We ran HSE06 band edges on the r2SCAN+rVV10 line-up on a Pca2_1 Hf0.5Zr0.5O2(001) ferroelectric capacitor with W(001) electrodes under short-circuit boundary conditions (film: 8 cation layers, ordered alloy, single domain, electrodes: BCC W strained to film, interfaces: abrupt, polarization reference: cubic fluorite) (remark: this method missed its lab check; the electrode is strained by up to 5.2%) and found that its electron barrier Φ_e at the interface with negative bound polarization charge is 1.84 eV, its Schottky barrier for electrons Φ_Bn (P toward the contact) is 2.04 eV, its hole barrier Φ_h at the interface with negative bound polarization charge is 3.92 eV and its hole Schottky barrier height with polarization pointing toward the interface is 3.72 eV.
When the product-complex minimum on the gas-phase potential energy surface for MoO2Br2 + Si(OSiH3)3 → MoOBr2 + Si(O)(OSiH3)3 (doublet; second reactant: a molecular model of an E′ centre, which is a threefold Si with an unpaired electron; surface modeled: silica) is calculated with ωB97X-D3(BJ), the S − S(separated reactants) at 298 K and 1 bar is -221.4 J/(mol K), the r_Mo–O (extra reactant–reactant bond) is 2.19 Å, the Mayer bond index of the additional Mo–O bond joining the two reactants is 0.30, the Hirshfeld fragment charge (first reactant) is -0.28 e and the α minus β electron population on the first reactant's atoms is 0.98.
When Al diffusing by the vacancy mechanism in MoC [P-6m2, No. 187] (Mo-site substitutional–vacancy pair, vacancy also on the Mo site) is calculated with optB86b-vdW on r2SCAN geometries (remark: not checked against measurements), the E_b(solute–vacancy), with E_b > 0 for attraction is 0.43 eV.
We ran DD-r2SCAN on a Ga-on-N antisite defect in wurtzite GaN (total spin moment of 1 μB in the +3 charge state and 2 μB in the +2 charge state, with a metastable structure in the +2 charge state) (remark: one charge is never the lowest (negative U); one vibration describes it poorly; such barriers missed their lab check, and real ones can be far lower) and found that its electron capture barrier from Marcus theory (initial charge state +3) is 0.39 eV.
When Hf-site W in ordered Hf0.5Zr0.5O2 [Pc, No. 7] (total spin moment of 3 μB in the -1 charge state and 2 μB in the -2 charge state) is calculated with r2SCAN (remark: one charge is never the lowest (negative U)), the mass-weighted atomic displacement between the relaxed -1 and -2 charge states is 4.07 amu^½ Å and the maximum atomic displacement between charge states -1 and -2 is 0.30 Å.
We ran rev-vdW-DF2//r2SCAN+rVV10 on the reaction OH(surface) + 1/2 Br2(g) → Br(surface) + 1/2 O2(g) + 1/2 H2(g) on rearranged configuration of the OH-covered amorphous InGaZnO4 surface after exchange of 0.9 OH groups per nm² for Br (surface area of 1.16 nm² per cell) (remark: not checked against measurements; one patch of a glass that a learned potential made) and found that its average reaction energy from zero to this coverage is 0.88 eV.
We ran PBEsol + Boltzmann transport on ZrSi2 [Cmcm, No. 63] (remark: the same calculation in r2SCAN missed its lab check) and found that its phonon-limited electrical resistivity along a at 295 K is 13.4 uOhm cm, its ρ_b(295 K), phonon-limited is 30.8 uOhm cm, its phonon-limited electrical resistivity along c at 295 K is 11.3 uOhm cm and its average electrical resistivity over crystal directions at 295 K, phonon scattering only is 15.3 uOhm cm.
We ran optB88-vdW//rev-vdW-DF2 on an adsorbed layer of SiH3 on Si-terminated Mo5Si3(110) (in-plane cell area 1.01 nm²) (remark: not checked against measurements) and found that its E_form per adsorbate (mean, 1.0 nm⁻², reference states SiH4(g), H2(g)) is -1.25 eV, its E_form per adsorbate (mean, 2.0 nm⁻², reference states SiH4(g), H2(g)) is -1.21 eV, its E_form per adsorbate (mean, 3.0 nm⁻², reference states SiH4(g), H2(g)) is -1.16 eV, its E_form per adsorbate (mean, 5.0 nm⁻², reference states SiH4(g), H2(g)) is -0.93 eV, its E_form per adsorbate (mean, 6.0 nm⁻², reference states SiH4(g), H2(g)) is -0.87 eV and its E_form per adsorbate (mean, 7.0 nm⁻², reference states SiH4(g), H2(g)) is -0.73 eV.
We ran rev-vdW-DF2//r2SCAN+rVV10 on bis(ethylbenzene)molybdenum adsorbed on a full inhibitor layer of bis(dimethylamino)dimethylsilane (bound by SiMe2(NMe2)2 → SiC4H12N* + C2H6N*; 1.3 per nm²), less one molecule per cell, on clean W(110) surface (A = 1.48 nm² per cell) (remark: not checked against measurements; a structure isn't fully relaxed; crowded by its periodic images) and found that its molecular adsorption energy, E(surface + molecule) − E(surface) − E(molecule) is -2.42 eV.
We ran RPBE//rev-vdW-DF2 on the reaction Cu(P(CH3)3)(acac)* + H* → Cu(P(CH3)3)* + Hacac* on Cu(111) (Hacac: acetylacetone (enol), acac: acetylacetonate) (remark: the path may rise further; only an estimate, as no saddle converged) and found that its activation energy relative to the separately adsorbed reactants is 0.87 eV.
When Si-site vanadium in α-quartz SiO2 [P3221, No. 154] (charge 0, spin 1/2, about C2 symmetry, nucleus: O with 1 Si at 1.61 Å and 1 V at 1.77 Å, 1.77 Å from the atom with the most spin, mean of 2 alike) is calculated with HSE06, the isotropic part of the ¹⁷O hyperfine tensor is 4.74 MHz, the anisotropic ¹⁷O hyperfine coupling constant b (A∥ = a + 2b) is -6.24 MHz, the C_Q(¹⁷O) is -3.62 MHz, the asymmetry parameter of the electric-field-gradient (EFG) tensor is 0.65, the local spin population from Voronoi analysis is 0.021 electrons and the PAW-sphere s spin population of the atom is -0.001 electrons.
We ran DD-r2SCAN + one-dimensional multiphonon theory with HSE06 coupling on interstitial Ta in monoclinic HfO2 [P21/c, No. 14] (total spin moment of 0 μB in the +1 charge state and 1 μB in the 0 charge state) (remark: a lower electronic state was found; the carrier changes its orbital on the way; from an extrapolated curve; near or past the s-wave limit, so it only shows fast capture; such values missed their lab check badly, and real capture can be far faster) and found that its electron capture cross section by direct multiphonon emission at 300 K for the defect in charge state +1 is 3.4e-13 cm².
When substitutional P at the Ni site 0.5 Å below the Ni/Si-terminated NiSi(111) surface (axis convention b < a < c, P relaxes away from the substitutional site) is calculated with rev-vdW-DF2 (remark: this method missed its lab check on pure metals), the energy to replace one nickel atom with phosphorus, referred to gaseous PH3 less 3/2 H2 and to ferromagnetic solid nickel is 0.34 eV and the energy change on moving the impurity to this site from an equivalent site 4.0 Å below the surface is -1.92 eV.
When gaseous SiEt2Cl (name: chlorodiethylsilicon) is calculated with binary-encounter-Bethe (BEB) theory on Hartree-Fock orbitals with an ωB97M-V threshold (remark: not checked against measurements), the Maxwell-averaged electron ionisation rate coefficient ⟨σv⟩ at T_e = 2 eV is 5.9e-16 m³/s, the Maxwell-averaged electron ionisation rate coefficient ⟨σv⟩ at T_e = 3 eV is 3.9e-15 m³/s, the Maxwell-averaged electron ionisation rate coefficient ⟨σv⟩ at T_e = 5 eV is 2.4e-14 m³/s and the Maxwell-averaged electron ionisation rate coefficient ⟨σv⟩ at T_e = 10 eV is 1.2e-13 m³/s.
When the etch step CHF3(g) → CHF2 (on 3 Mo) + F (on 3 Mo) (CHF3 breaking its C-F bond) on clean Mo(110) surface (surface area of 1.12 nm² per cell) is calculated with r2SCAN+rVV10, the net Bader charge on the reacting Mo atom at the saddle point is 0.14 e, the net Bader charge on the reacting C atom at the saddle point is 1.54 e and the net Bader charge on the reacting F atom at the saddle point is -0.70 e.
When a vacancy of Ta in amorphous Ta2N (mean over sites) is calculated with RPBE on r2SCAN geometries (remark: not checked against measurements; a learned potential made the glass; sites were chosen for an easy hop of the host's atom), the E_m (adjacent Ta atom into the vacancy) is 0.67 eV.